formula	system	functional	remark	result
α-cristobalite SiO<sub>2</sub>(101) surface with 4.9 single silanols/nm²	etch step (*CH2)SiF2(CH3) + HF(g) → *CH3 + SiF3(CH3)(g) (HF breaking the last Si-C back bond), cell area 1.63 nm²	rev-vdW-DF2//r2SCAN+rVV10	r2SCAN+rVV10 missed its lab check on barriers	E<sub>act</sub> (adsorbed reactants → TS) 1.79 eV; energy of the transition state with respect to the infinitely separated reactants 1.23 eV; E<sub>a</sub>,rev (from adsorbed products) 2.66 eV
mixed OH- and H-terminated Si(100)-(2×1), one of each on every dimer, OH all on one side of the dimer row	reaction O-H* + GaMe3 → O-GaMe2* + CH4 (first ligand exchange), 1.18 nm² supercell	RPBE//r2SCAN+rVV10	r2SCAN+rVV10 missed its lab check on barriers	barrier height referenced to the adsorbed state 0.55 eV; E<sub>TS</sub> − E(separated reactants) 0.77 eV; E<sub>a</sub>,rev (from adsorbed products) 1.52 eV
otherwise bare Si(001)-2×1 with a single-atomic-layer Ge termination	reaction SnH2* → Sn* + H2(g) (elimination from an adsorbed fragment; the group's H leaves with one of its own H atoms) bridging neighbouring atoms of two dimers in one row (Ge and Ge), 2.36 nm² supercell	r2SCAN+rVV10	not checked against measurements; the surface rearranged as it relaxed	barrier height with respect to the start of the path 0.86 eV; E<sub>a</sub>,rev (from adsorbed products) 1.03 eV
amorphous Al<sub>2</sub>O<sub>3</sub> film surface with an areal OH density of 7.2/nm²	reaction O-H* + GeCl4 → O-GeCl3* + HCl, surface cell area 1.11 nm²	rev-vdW-DF2//r2SCAN+rVV10	r2SCAN+rVV10 missed its lab check on barriers; includes a surface proton's move; one patch of a glass that a learned potential made; the slab has a lower form	surface reaction barrier starting from the adsorbed state 0.19 eV